DFT results

crystal; space group; functional; result
Ti3Fe2Cu; P4/mmm; r²SCAN; "mean Bader charge (Ti) 1.24 e; mean Bader charge (Fe) -1.28 e; mean Bader charge (Cu) -1.14 e"
La3Mg7Rh4; C2/m; r²SCAN; "mean Bader charge (La) 1.26 e; mean Bader charge (Mg) 1.29 e; mean Bader charge (Rh) -3.20 e"
In2YCa3; Pmc21; r²SCAN; "mean Bader charge (Ca) 1.25 e; mean Bader charge (Y) 1.28 e; mean Bader charge (In) -2.52 e"
IrRuMgSb; F-43m; r²SCAN; "mean Bader charge (Mg) 1.63 e; mean Bader charge (Ru) -0.72 e; mean Bader charge (Ir) -1.43 e; mean Bader charge (Sb) 0.53 e"
LiCuThSe3; Cmcm; r²SCAN; "mean Bader charge (Li) 0.93 e; mean Bader charge (Cu) 0.26 e; mean Bader charge (Th) 2.19 e; mean Bader charge (Se) -1.13 e"
Ga4Nb2Y; I4/mmm; r²SCAN; "mean Bader charge (Y) 1.61 e; mean Bader charge (Nb) 0.58 e; mean Bader charge (Ga) -0.69 e"
Rh6MgSiAs3; P-6m2; r²SCAN; "mean Bader charge (Mg) 1.65 e; mean Bader charge (Rh) -0.34 e; mean Bader charge (Si) 0.84 e; mean Bader charge (As) -0.15 e"
Zr5In2Ge2; Cmce; r²SCAN; "mean Bader charge (Zr) 1.21 e; mean Bader charge (In) -1.31 e; mean Bader charge (Ge) -1.71 e"
TlLi2NaF6; R3; r²SCAN; "mean Bader charge (Na) 0.91 e; mean Bader charge (Li) 0.92 e; mean Bader charge (Tl) 1.92 e; mean Bader charge (F) -0.78 e"
C8H7BrN4; Pca21; r2SCAN+rVV10; "mean Bader charge (C) 0.15 e; mean Bader charge (H) 0.09 e; mean Bader charge (N) -0.43 e; mean Bader charge (Br) -0.07 e"
C20H12F4N2; P21/c; r2SCAN+rVV10; "mean Bader charge (C) 0.22 e; mean Bader charge (H) 0.08 e; mean Bader charge (N) -1.28 e; mean Bader charge (F) -0.68 e"
B19 IrW; Pmma; r²SCAN; "mean Bader charge (W) 0.92 e; mean Bader charge (Ir) -0.92 e"
Hf2Cs3P5S18; Cc; r2SCAN+rVV10; "mean Bader charge (Cs) 0.86 e; mean Bader charge (Hf) 2.23 e; mean Bader charge (P) 1.62 e; mean Bader charge (S) -0.84 e"
Nb10C7; C2/m; r²SCAN; "mean Bader charge (Nb) 1.34 e; mean Bader charge (C) -1.92 e"
TaNb2Se6; C2/m; r2SCAN+rVV10; "mean Bader charge (Ta) 1.83 e; mean Bader charge (Nb) 1.52 e; mean Bader charge (Se) -0.81 e"
ScNiKCl6; P312; r2SCAN+U+rVV10; "mean Bader charge (K) 0.88 e; mean Bader charge (Ni) 1.19 e; mean Bader charge (Sc) 2.02 e; mean Bader charge (Cl) -0.68 e"